First-principles data

formula & theory & W-I bond distance to the departing ligand in the reactant complex [Å] & total bond order to the leaving ligand (Wiberg-Mayer analysis) & relaxed force constant of the breaking bond [N/m] & net charge on the dissociating ligand in the undissociated reactant from Bader analysis [e] & electronic dissociation energy with fragments kept at their geometries in the reactant [kJ mol⁻¹] \\
\hline
the gas-phase reaction WCl5I → WCl5 + I & PBE0-D3(BJ) & 2.664 & 1.04 & 143 & -0.25 & 213 \\